First-principles data

r2SCAN+rVV10 gives La₄C₂Br₅ [Immm, No. 71] a γ (most stable face and termination) of 0.27 J/m² and a Φ (lowest-energy face, lowest-energy termination) of 2.45 eV. r2SCAN+rVV10 gives Rh₂La₂Br [P6₃/mmc, No. 194] a γ (most stable face and termination) of 0.07 J/m² and a Φ (lowest-energy face, lowest-energy termination) of 4.37 eV. r²SCAN gives Rh₂Ge [Pnma, No. 62] a γ (most stable face and termination) of 1.64 J/m² and a Φ (lowest-energy face, lowest-energy termination) of 4.46 eV. r²SCAN predicts that Au₂Zr₅O [I4/mmm, No. 139] has a γ (most stable face and termination) of 1.32 J/m². r2SCAN+rVV10 predicts that AuSrSb [P6₃/mmc, No. 194] has a γ (most stable face and termination) of 0.71 J/m². r²SCAN predicts that Rh₄RaGe₃ [P4/mmm, No. 123] has a γ (most stable face and termination) of 0.72 J/m² and a Φ (lowest-energy face, lowest-energy termination) of 2.37 eV. r²SCAN gives ThNa₂P₂ [P3̄m1, No. 164] a γ (most stable face and termination) of 0.24 J/m². r²SCAN predicts that YTiRh [P4/nmm] has a γ (most stable face and termination) of 0.94 J/m² and a Φ (lowest-energy face, lowest-energy termination) of 2.90 eV. r2SCAN+rVV10 gives tetragonal LaC₂ [I4/mmm, No. 139] a γ (most stable face and termination) of 0.81 J/m² and a Φ (lowest-energy face, lowest-energy termination) of 2.27 eV.